DFT results

DFT (r2SCAN) run on SrRuO3 (R-3c) finished: net magnetic moment = 0.40 μB per atom [observed: SrRuO3 (orthorhombic): saturation moment per atom 0.28 μB (low temperature)]
r²SCAN+rVV10 run on orthorhombic Bi2ScNaCs2 (No. 72) finished: mean Bader charge (Cs) = 0.68 e, mean Bader charge (Na) = 0.78 e, mean Bader charge (Sc) = 1.51 e, mean Bader charge (Bi) = -1.83 e
DFT (r2SCAN) run on tetragonal AlCo5Ta2B2 (No. 127) finished: quadrupole coupling size (Al) = 1.64 MHz, highest NQR line (Al) = 0.492 MHz, field gradient Vzz (B) = -0.08 ×10²¹ V/m², field gradient's asymmetry (B) = 0.13, quadrupole coupling size (B) = 0.078 MHz, highest NQR line (B) = 0.039 MHz
r²SCAN+rVV10 run on triclinic Nb2Te9 (No. 2) finished: volume = 32.9 Å³ per atom
r²SCAN+U run on FeV3O8 (Cm) finished: bulk over shear modulus = 2.39, longitudinal sound speed = 7.72 km/s, transverse sound speed = 4.00 km/s, mean sound speed = 4.48 km/s, Debye temperature = 590 K, minimum lattice thermal conductivity = 1.7 W/(m K)
DFT (r2SCAN) run on Lu(OH)Se (P21/m) finished: electron mass (along b) = 0.79 m_e, electron mass (at 7° from the normal to the ab plane) = 1.0 m_e, electron mass (at 7° from a) = 1.4 m_e
r²SCAN+rVV10 run on BaCuScTe2S (Cmcm) finished: gap slope with pressure = -47.1 meV/GPa, theoretical gap slope with log volume = 2.52 eV, hydrostatic bulk modulus = 53.5 GPa
r²SCAN+rVV10 run on tetragonal PbRb2I2F2 (No. 139) finished: mean Bader basin volume (Rb) = 27.5 Å³, mean Bader basin volume (Pb) = 22.8 Å³, mean Bader basin volume (I) = 52.5 Å³, mean Bader basin volume (F) = 17.5 Å³
r²SCAN+U run on LiV2F6 (P42/mnm) finished: resistivity times mean free path along worst axis = 199 ×10⁻¹⁶ Ω m², spin polarisation of current = 100 %
DFT (r2SCAN) run on Ti2Ta3Ge3 (P63/mcm) finished: theoretical band gap = 0.00 eV
r²SCAN+U+rVV10 run on trigonal VHfI6 (No. 162) finished: shear modulus = 8.0 GPa, Young's modulus = 19.9 GPa, Poisson ratio = 0.24, density = 5.46 g/cm³, hydrostatic bulk modulus = 12.1 GPa, universal anisotropy index = 1.6
r²SCAN+SOC run on apatite-type Sr5As3O12F finished: valence spin splitting = 0.00 meV, valence spin splitting coefficient α = 0.00 eV Å, conduction spin splitting = 0.00 meV, conduction spin splitting coefficient α = 0.00 eV Å
r²SCAN+rVV10 run on orthorhombic HfGeSe4 (No. 36) finished: bulk over shear modulus = 1.43, longitudinal sound speed = 3.09 km/s, transverse sound speed = 1.86 km/s, mean sound speed = 2.05 km/s, Debye temperature = 211 K, minimum lattice thermal conductivity = 0.45 W/(m K)
DFT (r2SCAN) run on Ti2NbBi (P4/mmm) finished: resistivity times mean free path along worst axis = 17.1 ×10⁻¹⁶ Ω m²
r²SCAN+rVV10 run on orthorhombic Ba(OH)2·3H2O (No. 62) finished: formation energy = -1.42 eV per atom [observed: formation enthalpy -442 kcal/mol for Ba(OH)2(H2O)3, or -1.369 eV/atom (298 K)]
DFT (r2SCAN) run on monoclinic Zn11RhSr (No. 12) finished: formation energy = -0.22 eV per atom
DFT (r2SCAN) run on monoclinic Ga2BaGe2O8 (No. 14) finished: elastic constant (C46) = -2.3 GPa
DFT (r2SCAN) run on hexagonal AlTi4MgN2 (No. 187) finished: reflectance (450 nm) = 48 %, reflectance (550 nm) = 48 %, reflectance (633 nm) = 48 %, reflectance (650 nm) = 47 %
hybrid DFT (HSE06) run on trigonal ZrSe2O6 (No. 164) finished: theoretical least direct gap = 5.57 eV, theoretical band gap with spin-orbit coupling = 5.34 eV
r²SCAN+rVV10 run on monoclinic (C3H5ON2)(NO3) (No. 9) finished: shear modulus = 10.7 GPa, Young's modulus = 27.5 GPa, Poisson ratio = 0.29, density = 1.82 g/cm³, hydrostatic bulk modulus = 18.8 GPa, universal anisotropy index = 2.5
DFT (r2SCAN) run on ZnAl2Se2S2 (Pm) finished: elastic constant (C44) = 21.0 GPa, elastic constant (C55) = 20.0 GPa, elastic constant (C66) = 20.4 GPa, elastic constant (C15) = -1.5 GPa, elastic constant (C25) = -1.2 GPa, elastic constant (C35) = -1.6 GPa
DFT (r2SCAN) run on Hf5Fe3 (P4/mmm) finished: unscreened plasma energy of free electrons = 3.33 eV, least unscreened plasma energy over polarisations = 2.70 eV, lowest plasmon = 18.55 eV, plasmonic quality −ε1/ε2 at 633 nm = 0.00, sunlight absorbed by an opaque piece = 44 %, daylight through a 10 nm film = 25 %
DFT (r2SCAN) run on orthorhombic PdRu5Zr6 (No. 71) finished: interband ε2 (0.5 eV) = 83, interband ε2 (0.75 eV) = 53, interband ε2 (1 eV) = 35, interband ε2 (1.25 eV) = 28, interband ε2 (1.5 eV) = 23, interband ε2 (2 eV) = 18
DFT (r2SCAN) run on tetragonal Gd2VO8P (No. 119), 155Gd Mössbauer spectrum finished: mean isomer shift against a source in SmPd3 = 0.60 mm/s
DFT (r2SCAN) run on Sc2HfGe2 (P4/mbm) finished: electrons per atom (filled shells, Ge 4p) = 3.2, band centre from the Fermi level (filled shells, Ge 4p) = -2.58 eV
DFT (r2SCAN) run on orthorhombic NbAcCa2N4 (No. 31) finished: electron mass (along c) = 0.57 m_e, electron mass (along a) = 0.61 m_e, electron mass (along b) = 1.4 m_e
DFT (r2SCAN) run on tetragonal Ir3MgSr2Sb4 (No. 115), 193Ir Mössbauer spectrum finished: mean isomer shift against Ir metal = -0.45 mm/s
DFT (r2SCAN) run on monoclinic AuSr (No. 11) finished: interband ε2 (0.5 eV) = 48, interband ε2 (0.75 eV) = 40, interband ε2 (1 eV) = 35, interband ε2 (1.25 eV) = 22, interband ε2 (1.5 eV) = 12, interband ε2 (2 eV) = 6.8
DFT (r2SCAN) run on orthorhombic AlLa2Si (No. 38) finished: nearest neighbours (Al–Si) = 2.57 Å, nearest neighbours (La–Si) = 3.22 Å, nearest neighbours (La–Al) = 3.24 Å
DFT (r2SCAN) run on Li2NdTmSe4 (P2/m) finished: hole mass (normal to the bc plane) = 0.35 m_e, hole mass (along c) = 1.9 m_e, hole mass (along b) = 1.9 m_e
r²SCAN+SOC run on monoclinic CdSb2S3Br2 (No. 12) finished: valence spin splitting = 0.00 meV, valence spin splitting coefficient α = 0.00 eV Å, conduction spin splitting = 0.00 meV, conduction spin splitting coefficient α = 0.00 eV Å
DFT (r2SCAN) run on hexagonal Ni6MoHf (No. 187) finished: shear modulus = 90.9 GPa, Young's modulus = 240 GPa, Poisson ratio = 0.32, density = 10.8 g/cm³, hydrostatic bulk modulus = 225 GPa, universal anisotropy index = 0.24